{"formula": "bare wurtzite ZnO(10-10)", "case": "ordered monolayer of the sulfonic acid C6H6O3S (R-SO3H → RSO3* + H*, R = phenyl, H* on a surface anion), 3.98 molecules per nm², 2 per cell", "xc": "optB88-vdW on rev-vdW-DF2 geometries", "remark": "this kind of calculation missed its lab check; such changes were mostly too negative", "ΔWF upon coating (vacuum-level offset, band bending not included) [eV]": -0.80}